First-principles data

According to HSE12s+SOC, RuAs₄ (C222₁) has an effective mass of electrons of 0.39 m₀.